DFT results

Compound	Space group	Case	Theory	Remark	Result
iodine(V) oxide (I2O5)	P21/c	-	r²SCAN+rVV10	-	nearest neighbours (I–O) 1.78 Å
CaZrO3	Cmcm	at 300 K	r²SCAN	-	cubic forces at classical thermal displacements percent of harmonic 14; four phonon percent of heat carrying phonons scattering 12; tunnelling percent of conductivity 6
Mg3 Se1 Te2	Cc	-	r²SCAN+rVV10 and r²SCAN	signs depend on the cell's orientation	piezoelectric stress coefficient (e31) 0.10 C/m²; piezoelectric stress coefficient (e32) 0.10 C/m²; piezoelectric stress coefficient (e33) -0.21 C/m²; piezoelectric stress coefficient (e35) 0.00 C/m²
β-manganese monosulfide	F-43m	-	r²SCAN and HSE06	signs depend on the cell's orientation	piezoelectric stress coefficient (e14) 0.14 C/m²